Simulation summary

When InGaNAs in Cm is calculated with GGA-PBEsol, the formation energy per atom is 0.0 eV per atom.